Calculated properties

Crystal  Symmetry  System  Method  Theoretical bandgap [eV]
InAl2P2As  I-4m2  -3% biaxial strain in the (001) plane  GGA-PBEsol  1.1
AlBN₂  P4̄m2  strained +3% in shear between [001] and [100]  GW (G0W0@PBE)  4.0